Q: What does Meep, on r2SCAN give for orthorhombic B₂LaRu₂ [No. 70] (gap: HSE06, wavelength: 365, period: 100, width: 30, height: 150)?
A: The wire grid polarizer contrast ratio at 365 nm is 34.9 dB and the 365 nm transmittance as a wire-grid polarizer is 64 %.

Q: What does PBEsol give for the orthorhombic HoMgSc (010) surface [No. 62]?
A: The E_vac − EF is 3.4 eV.

Task: estimate the PBEsol result for tetragonal B₂Nb₂Re [No. 127].
Answer: bulk modulus B 306 GPa

Q: What does r2SCAN give for tetragonal Hg₂PdPt [No. 139]?
A: The calculated density is 16.61 g cm⁻³, the energy above the convex hull of competing phases is 31 meV/atom, the cohesive energy is 2.79 eV atom⁻¹ and the electronic density of states at the Fermi level N(EF) is 0.24 per eV per atom.